Computed values

CdSr2As2 (Cmc2_1)
functional: r²SCAN and r²SCAN+rVV10
remark: signs depend on the cell's orientation
clamped-ion electro-optic coefficient r33: 1.26 pm/V
clamped-ion electro-optic coefficient r13: -0.18 pm/V
clamped-ion electro-optic coefficient r42: 0.17 pm/V
clamped-ion electro-optic coefficient r23: 0.17 pm/V
clamped-ion electro-optic coefficient r51: -0.19 pm/V

silver metaborate (Cc)
functional: r2SCAN meta-GGA
remark: signs depend on the cell's orientation
clamped-ion electro-optic coefficient r13: 0.08 pm/V
clamped-ion electro-optic coefficient r33: 0.63 pm/V
clamped-ion electro-optic coefficient r23: -0.77 pm/V
clamped-ion electro-optic coefficient r42: -0.68 pm/V
clamped-ion electro-optic coefficient r11: 0.58 pm/V
clamped-ion electro-optic coefficient r53: 0.13 pm/V

Ba2Ag2SeSF2 (P4mm)
functional: r2SCAN meta-GGA
remark: signs depend on the cell's orientation
clamped-ion electro-optic coefficient r13: -0.18 pm/V
clamped-ion electro-optic coefficient r33: -0.10 pm/V
clamped-ion electro-optic coefficient r51: -0.23 pm/V

TaCu3Te3Se (R3m)
functional: r²SCAN and r²SCAN+rVV10
remark: signs depend on the cell's orientation
clamped-ion electro-optic coefficient r22: -1.63 pm/V
clamped-ion electro-optic coefficient r33: 0.89 pm/V
clamped-ion electro-optic coefficient r51: -0.39 pm/V
clamped-ion electro-optic coefficient r13: -0.37 pm/V

ZrNbP3O12 (R3c)
functional: r2SCAN meta-GGA
remark: signs depend on the cell's orientation
clamped-ion electro-optic coefficient r33: 1.07 pm/V
clamped-ion electro-optic coefficient r22: -0.53 pm/V
clamped-ion electro-optic coefficient r13: -0.32 pm/V
clamped-ion electro-optic coefficient r51: -0.33 pm/V

fresnoite (TiBa2Si2O8)
functional: r2SCAN meta-GGA
remark: signs depend on the cell's orientation
clamped-ion electro-optic coefficient r51: 1.28 pm/V
clamped-ion electro-optic coefficient r13: 1.23 pm/V
clamped-ion electro-optic coefficient r33: -0.50 pm/V

Ca4Ta6O19 (I23)
functional: r2SCAN meta-GGA
remark: signs depend on the cell's orientation
clamped-ion electro-optic coefficient r41: 0.49 pm/V

Be2Rb2Si2O7 (Pnn2)
functional: r2SCAN meta-GGA
remark: signs depend on the cell's orientation
clamped-ion electro-optic coefficient r13: 0.06 pm/V
clamped-ion electro-optic coefficient r33: -0.03 pm/V
clamped-ion electro-optic coefficient r51: 0.06 pm/V
clamped-ion electro-optic coefficient r23: -0.09 pm/V
clamped-ion electro-optic coefficient r42: -0.09 pm/V

Nd4O4Se3 (Amm2)
functional: r2SCAN meta-GGA
remark: signs depend on the cell's orientation
clamped-ion electro-optic coefficient r51: 2.96 pm/V
clamped-ion electro-optic coefficient r13: 1.27 pm/V
clamped-ion electro-optic coefficient r33: 0.38 pm/V
clamped-ion electro-optic coefficient r42: 0.01 pm/V
clamped-ion electro-optic coefficient r23: 0.01 pm/V

InAgLa2S5 (Cmc2_1)
functional: r2SCAN meta-GGA
remark: signs depend on the cell's orientation
clamped-ion electro-optic coefficient r51: -0.59 pm/V
clamped-ion electro-optic coefficient r23: 0.24 pm/V
clamped-ion electro-optic coefficient r13: -0.59 pm/V
clamped-ion electro-optic coefficient r33: 0.07 pm/V
clamped-ion electro-optic coefficient r42: 0.24 pm/V

BaAl2SiS6 (P1)
functional: r2SCAN meta-GGA
remark: signs depend on the cell's orientation
clamped-ion electro-optic coefficient r33: -0.83 pm/V
clamped-ion electro-optic coefficient r21: 0.76 pm/V
clamped-ion electro-optic coefficient r43: 1.02 pm/V
clamped-ion electro-optic coefficient r22: -0.82 pm/V
clamped-ion electro-optic coefficient r11: -1.27 pm/V
clamped-ion electro-optic coefficient r62: 0.78 pm/V

LBO (LiB3O5) (Pna21)
functional: r2SCAN meta-GGA
remark: signs depend on the cell's orientation
clamped-ion electro-optic coefficient r42: 0.51 pm/V
clamped-ion electro-optic coefficient r51: -0.42 pm/V
clamped-ion electro-optic coefficient r23: 0.50 pm/V
clamped-ion electro-optic coefficient r33: -0.05 pm/V
clamped-ion electro-optic coefficient r13: -0.44 pm/V

SnSbBS4 (P21)
functional: r²SCAN and r²SCAN+rVV10
remark: signs depend on the cell's orientation
clamped-ion electro-optic coefficient r12: -0.59 pm/V
clamped-ion electro-optic coefficient r22: -0.08 pm/V
clamped-ion electro-optic coefficient r52: -0.12 pm/V
clamped-ion electro-optic coefficient r61: -0.41 pm/V
clamped-ion electro-optic coefficient r43: 0.12 pm/V
clamped-ion electro-optic coefficient r63: -0.09 pm/V

Mg2CdZnO4 (I-42m)
functional: r2SCAN meta-GGA
remark: signs depend on the cell's orientation
clamped-ion electro-optic coefficient r41: -1.63 pm/V
clamped-ion electro-optic coefficient r63: -1.58 pm/V

ZnMgTeSe (R3m)
functional: r²SCAN and r²SCAN+rVV10
remark: signs depend on the cell's orientation
clamped-ion electro-optic coefficient r22: -2.00 pm/V
clamped-ion electro-optic coefficient r33: 2.11 pm/V
clamped-ion electro-optic coefficient r13: -0.91 pm/V
clamped-ion electro-optic coefficient r51: -0.97 pm/V

InSbSe (Cm)
functional: r²SCAN and r²SCAN+rVV10
remark: signs depend on the cell's orientation
clamped-ion electro-optic coefficient r33: -4.46 pm/V
clamped-ion electro-optic coefficient r51: -1.56 pm/V
clamped-ion electro-optic coefficient r42: -0.38 pm/V
clamped-ion electro-optic coefficient r21: 0.01 pm/V
clamped-ion electro-optic coefficient r13: -1.31 pm/V
clamped-ion electro-optic coefficient r23: -0.31 pm/V

GaAuTi (F-43m)
functional: r2SCAN meta-GGA
remark: signs depend on the cell's orientation
clamped-ion electro-optic coefficient r41: 0.09 pm/V

K2ReH9 (P-62m)
functional: r2SCAN meta-GGA
remark: signs depend on the cell's orientation
clamped-ion electro-optic coefficient r11: 0.04 pm/V

BaSrTeS (R3m)
functional: r²SCAN and r²SCAN+rVV10
remark: signs depend on the cell's orientation
clamped-ion electro-optic coefficient r51: 0.21 pm/V
clamped-ion electro-optic coefficient r13: 0.21 pm/V
clamped-ion electro-optic coefficient r22: -0.30 pm/V
clamped-ion electro-optic coefficient r33: -0.41 pm/V

strontium dithionate (R3)
functional: r²SCAN and r²SCAN+rVV10
remark: signs depend on the cell's orientation
clamped-ion electro-optic coefficient r22: -0.76 pm/V
clamped-ion electro-optic coefficient r33: -0.26 pm/V
clamped-ion electro-optic coefficient r13: 0.01 pm/V
clamped-ion electro-optic coefficient r51: 0.01 pm/V
clamped-ion electro-optic coefficient r41: 0.00 pm/V
clamped-ion electro-optic coefficient r11: -0.03 pm/V

3R-molybdenum(IV) selenide (R3m)
functional: r²SCAN and r²SCAN+rVV10
remark: signs depend on the cell's orientation
clamped-ion electro-optic coefficient r33: 1.63 pm/V
clamped-ion electro-optic coefficient r51: 0.13 pm/V
clamped-ion electro-optic coefficient r22: -0.03 pm/V
clamped-ion electro-optic coefficient r13: 0.05 pm/V

AlYBa2S5 (Cmc2_1)
functional: r²SCAN and r²SCAN+rVV10
remark: signs depend on the cell's orientation
clamped-ion electro-optic coefficient r23: -0.57 pm/V
clamped-ion electro-optic coefficient r42: -0.58 pm/V
clamped-ion electro-optic coefficient r33: -0.43 pm/V
clamped-ion electro-optic coefficient r13: 0.39 pm/V
clamped-ion electro-optic coefficient r51: 0.41 pm/V

18H-carborundum
functional: r2SCAN meta-GGA
remark: signs depend on the cell's orientation
clamped-ion electro-optic coefficient r51: 0.52 pm/V
clamped-ion electro-optic coefficient r13: 0.54 pm/V
clamped-ion electro-optic coefficient r33: -0.82 pm/V
clamped-ion electro-optic coefficient r22: 0.00 pm/V

barium nitridoborate (P2_12_12_1)
functional: r2SCAN meta-GGA
remark: signs depend on the cell's orientation
clamped-ion electro-optic coefficient r52: -0.01 pm/V
clamped-ion electro-optic coefficient r63: -0.01 pm/V
clamped-ion electro-optic coefficient r41: -0.01 pm/V

PbRb2O3 (Cmc2_1)
functional: r2SCAN meta-GGA
remark: signs depend on the cell's orientation
clamped-ion electro-optic coefficient r23: 1.76 pm/V
clamped-ion electro-optic coefficient r42: 1.47 pm/V
clamped-ion electro-optic coefficient r51: -0.87 pm/V
clamped-ion electro-optic coefficient r13: -1.11 pm/V
clamped-ion electro-optic coefficient r33: -0.78 pm/V

Au2SrF8 (I422)
functional: r2SCAN meta-GGA
remark: signs depend on the cell's orientation
clamped-ion electro-optic coefficient r41: 0.00 pm/V

In2ZnSeS3 (P1)
functional: r²SCAN and r²SCAN+rVV10
remark: signs depend on the cell's orientation
clamped-ion electro-optic coefficient r63: -2.60 pm/V
clamped-ion electro-optic coefficient r52: -2.60 pm/V
clamped-ion electro-optic coefficient r41: -2.59 pm/V
clamped-ion electro-optic coefficient r43: -0.26 pm/V
clamped-ion electro-optic coefficient r22: -0.15 pm/V
clamped-ion electro-optic coefficient r62: -0.23 pm/V

MgSrBaTeO6 (F-43m)
functional: r2SCAN meta-GGA
remark: signs depend on the cell's orientation
clamped-ion electro-optic coefficient r41: 0.12 pm/V

NbO2F (Ima2)
functional: r2SCAN meta-GGA
remark: signs depend on the cell's orientation
clamped-ion electro-optic coefficient r33: -6.01 pm/V
clamped-ion electro-optic coefficient r51: -1.04 pm/V
clamped-ion electro-optic coefficient r23: -1.91 pm/V
clamped-ion electro-optic coefficient r13: -1.16 pm/V
clamped-ion electro-optic coefficient r42: -1.37 pm/V

ZnCd2Te3 (Cc)
functional: r²SCAN and r²SCAN+rVV10
remark: signs depend on the cell's orientation
clamped-ion electro-optic coefficient r33: -5.02 pm/V
clamped-ion electro-optic coefficient r11: 3.62 pm/V
clamped-ion electro-optic coefficient r21: -3.56 pm/V
clamped-ion electro-optic coefficient r62: -3.58 pm/V
clamped-ion electro-optic coefficient r23: 2.53 pm/V
clamped-ion electro-optic coefficient r42: 2.57 pm/V

Cd4Se3S (Pmn2_1)
functional: r²SCAN and r²SCAN+rVV10
remark: signs depend on the cell's orientation
clamped-ion electro-optic coefficient r33: 2.62 pm/V
clamped-ion electro-optic coefficient r23: -1.26 pm/V
clamped-ion electro-optic coefficient r13: -1.25 pm/V
clamped-ion electro-optic coefficient r51: -1.23 pm/V
clamped-ion electro-optic coefficient r42: -1.24 pm/V

SnIn2MgO6 (R3)
functional: r2SCAN meta-GGA
remark: signs depend on the cell's orientation
clamped-ion electro-optic coefficient r13: 0.04 pm/V
clamped-ion electro-optic coefficient r33: 0.50 pm/V
clamped-ion electro-optic coefficient r11: -0.30 pm/V
clamped-ion electro-optic coefficient r22: -0.11 pm/V
clamped-ion electro-optic coefficient r51: 0.04 pm/V
clamped-ion electro-optic coefficient r41: 0.00 pm/V